CoNiSi2 in Pmn21; BEEF-vdW; electronic DOS in a window of about ±0.4 eV centered on the Fermi energy 0.419 states/eV per atom